Computed values

Formula  System  Functional  Remark  Result
H interstitial in 1:1:4 (In:Ga:Zn) amorphous In-Ga-Zn oxide  mean over 9 sites with 2 Zn around the site  HSE  a learned potential made the glass; not checked against measurements; in r2SCAN it would probably ionise first at some sites  easiest single-hop barrier for hydrogen migration among the metal cations, charge state -1 0.58 eV
H at an interstitial site in a-InGaZnO4  mean over sites  HSE  a learned potential made the glass; not checked against measurements; in r2SCAN it would probably ionise first at some sites  easiest single-hop barrier for hydrogen migration among the metal cations, charge state -1 0.80 eV
H interstitial in 3:1:2 (In:Ga:Zn) amorphous In-Ga-Zn oxide  mean over sites  r²SCAN  a learned potential made the glass; not checked against measurements; in r2SCAN it would probably ionise first at some sites  easiest single-hop barrier for hydrogen migration among the metal cations, charge state -1 0.83 eV
interstitial H in amorphous Ga-Zn oxide (Ga:Zn = 1:1)  mean over 9 sites with 2 Zn around the site  HSE  a learned potential made the glass; not checked against measurements; in r2SCAN it would probably ionise first at some sites; a larger cell would probably lower r2SCAN's barrier at some sites  ΔE‡ of the lowest-barrier hop from H on metal to hydroxyl, defect charge -1 1.48 eV
H interstitial in an amorphous In-Zn mixed oxide (In:Zn = 1:1 by moles of metal)  mean over 6 sites with 1 In + 1 Zn around the site  HSE  a learned potential made the glass; not checked against measurements; in r2SCAN it would probably ionise first at some sites; a larger cell would probably lower r2SCAN's barrier at some sites  easiest single-hop barrier for hydrogen migration among the metal cations, charge state -1 1.01 eV
an O vacancy holding two H in amorphous In-Ga-Zn oxide (In:Ga:Zn = 2:3:1)  mean over sites  HSE  a learned potential made the glass; not checked against measurements  minimum single-hop activation energy for 2 M–H → M–H + OH (q = 0) 1.43 eV
H interstitial in 2:2:1 (In:Ga:Zn) amorphous In-Ga-Zn oxide  mean over sites  r²SCAN  a learned potential made the glass; not checked against measurements; in r2SCAN it would probably ionise first at some sites  easiest single-hop barrier for hydrogen migration among the metal cations, charge state -1 0.64 eV
substitutional hydrogen on an oxygen site, H_O, in amorphous indium gallium zinc oxide (In:Ga:Zn = 2:1:1)  mean over sites  r²SCAN  a learned potential made the glass; not checked against measurements  ΔE‡ of the lowest-barrier hop from H on metal to hydroxyl, defect charge +1 1.18 eV; easiest single-hop barrier for hydrogen migration among the metal cations, charge state +1 1.69 eV
substitutional hydrogen on an oxygen site, H_O, in amorphous indium gallium zinc oxide (In:Ga:Zn = 1:1:2)  mean over 6 sites with 1 In + 1 Ga + 2 Zn around the site  HSE  a learned potential made the glass; not checked against measurements  ΔE‡ of the lowest-barrier hop from H on metal to hydroxyl, defect charge +1 1.22 eV
H at an interstitial site in a-Ga2O3  mean over sites  HSE  a learned potential made the glass; not checked against measurements  minimum activation energy for a single proton jump to another O, charge state +1 0.68 eV; ΔE‡ of the lowest-barrier hop from H on metal to hydroxyl, defect charge -1 1.39 eV
an O vacancy holding two H in amorphous Ga-Zn oxide (Ga:Zn = 1:5)  mean over sites  HSE06 (relaxed in HSE06)  a learned potential made the glass; not checked against measurements  easiest single-hop barrier for hydrogen migration among the metal cations, charge state 0 0.69 eV; minimum single-hop activation energy for 2 M–H → M–H + OH (q = 0) 1.96 eV; lowest single-step Ea (2 M–H → H2, q = 0) 1.88 eV
interstitial H in amorphous Ga-Zn oxide (Ga:Zn = 1:2)  mean over sites  DD-PBE0  a learned potential made the glass; not checked against measurements; in r2SCAN it would probably ionise first at some sites; a larger cell would probably lower r2SCAN's barrier at some sites  ΔE‡ of the lowest-barrier hop from H on metal to hydroxyl, defect charge -1 1.40 eV
interstitial H in amorphous In-Ga oxide (In:Ga = 1:2)  mean over 9 sites with 1 In + 1 Ga around the site  HSE  a learned potential made the glass; not checked against measurements; in r2SCAN it would probably ionise first at some sites  easiest single-hop barrier for hydrogen migration among the metal cations, charge state -1 0.92 eV
substitutional H on an O site in amorphous indium gallium oxide (In/Ga = 2/1)  mean over sites  DD-PBE0  a learned potential made the glass; not checked against measurements; in r2SCAN it would probably ionise first at some sites  easiest single-hop barrier for hydrogen migration among the metal cations, charge state +1 1.73 eV; ΔE‡ of the lowest-barrier hop from H on metal to hydroxyl, defect charge +1 1.30 eV
H at an interstitial site in a-In2O3  mean over sites  HSE06 (relaxed in HSE06)  a learned potential made the glass; not checked against measurements  minimum activation energy for a single proton jump to another O, charge state +1 0.59 eV
O vacancy holding two H in amorphous In-Zn oxide (In:Zn = 5:1)  mean over sites  HSE06 (relaxed in HSE06)  a learned potential made the glass; not checked against measurements; a larger cell would probably lower r2SCAN's barrier at some sites  minimum single-hop activation energy for 2 M–H → M–H + OH (q = 0) 1.10 eV